{"formula": "Ge2 Ta1 Ti2 V1", "sg": "Immm, No. 71", "xc": "MACE-MPA-0 (machine-learned potential)", "formation energy [eV/atom]": -0.52}